| Compound | System | Theory | Height gained by the nickel atom after 12.95 fs [Å] | Height gained by the nickel atom after 23.6 fs [Å] | Height gained by the nickel atom after 37.53 fs [Å] | Height gained by the nickel atom after 50.78 fs [Å] | Height gained by the nickel atom after 69.83 fs [Å] | Height gained by the nickel atom after 93.97 fs [Å] |
|---|---|---|---|---|---|---|---|---|
| pristine nickel (111) surface | recoil ejection of Ni from the surface, primary knock-on atom: outermost Ni with 9 Ni–Ni bonds to the surface, 6.479 eV along the outward normal, 0.62 nm² simulation cell, 0 K, one trajectory | r²SCAN molecular dynamics | 0.59 | 1.03 | 1.57 | 2.01 | 2.54 | 3.07 |